DFT results

With r²SCAN+rVV10, we obtain for CaCo4Sn2Sb10 in P1, No. 1 (temperature: 300) a largest principal value of the r2SCAN BTE lattice thermal conductivity tensor at 300 K of 4.02 W/m-K, a Tr(κL)/3 of the isotopically pure material at 300 K (BTE, r2SCAN functional) of 3.96 W/m-K, a four-phonon scattering fraction for heat-carrying modes at 300 K from the Boltzmann transport equation with r2SCAN of 10.8 %, a phonon mean-free-path at a normalised accumulated thermal conductivity of 0.5 at 300 K (Peierls–Boltzmann equation, r²SCAN) of 57.9 nm, a lattice thermal conductivity κa at 300 K from r2SCAN BTE calculations of 3.91 W/m-K and a lattice thermal conductivity along the b axis at 300 K (BTE, r2SCAN) of 3.96 W/m-K. With DFT-HSE06, we obtain for CaScTa2O3N3 in R3, No. 146 an ion-clamped dielectric constant of 6.22, a frequency of the lowest Γ-point optical mode of 126 cm^-1 and a wavenumber of the highest vibrational mode at the Brillouin zone center with TO–LO splitting of 983 cm^-1. Calculations on TlF-I with rev-vdW-DF2 yield a layer exfoliation energy of 13.8 meV/Å². With DFT-r2SCAN, we obtain for Al4CON2 in I-42m, No. 121 a lattice thermal conductivity κa at 300 K from r2SCAN BTE calculations of 88.34 W/m-K, a lattice thermal conductivity along the b axis at 300 K (BTE, r2SCAN) of 88.34 W/m-K, a lattice thermal conductivity along the c axis at 300 K (BTE, r2SCAN) of 88.99 W/m-K, a phonon mean-free-path at a normalised accumulated thermal conductivity of 0.5 at 300 K (Peierls–Boltzmann equation, r²SCAN) of 72.2 nm, a Tr(κL)/3 of the isotopically pure material at 300 K (BTE, r2SCAN functional) of 88.67 W/m-K and a four-phonon scattering fraction for heat-carrying modes at 300 K from the Boltzmann transport equation with r2SCAN of 4.1 %.